Calculated properties

compound, system, functional, remark, "integrated IR absorption intensity per cell, polarised along the surface normal [km/mol]"
Q³ α-cristobalite SiO2(101) surface (4.9 SiOH nm⁻²), "band of the bend of OH bonded to Si (the 2nd highest in wavenumber of 3 such; one mode per cell) at the reacting site after the step O-H* + RuCpEt(CO)2 → O-Ru(C5H5)(CO)2* + C2H6, 1.6 nm² per periodic cell", r2SCAN+rVV10, not checked against measurements; the product may have lower forms, 9.3
otherwise hydrogen-terminated Si(111) surface, "band of the antisymmetric deformation of GeH3 bonded to Si (4 modes per cell) at the reacting site after the step Ge2H6(g) → GeH3* + GeH3* (at two neighbouring top atoms (bare Si and bare Si)), 1.2 nm² per periodic cell", rev-vdW-DF2, not checked against measurements; the product may have lower forms, 0.2
amorphous InGaZnO4 with a surface OH density of 6.9 nm⁻², "band of the Hf-O stretch of OH bonded to Ga and Hf (one mode per cell) at the reacting site after the step O-HfCl3* + H2O → O-HfCl2(OH)* + HCl (earlier: HfCl4 binds at O-H and loses Cl as HCl), 1.2 nm² per periodic cell", PBEsol, "not checked against measurements; one small patch, and a learned potential made the glass; other bonds also changed, which the equation doesn't show; the product may have lower forms", 4.3
clean (110) surface of molybdenum, "band of the in-plane vibration of H bonded to three Mo (the lower in wavenumber of 2 such; one mode per cell) at the reacting site before the step Br* + H* → HBr (earlier: HBr dissociates at a bond to H), 1.1 nm² per periodic cell", PBEsol, not checked against measurements, 0.1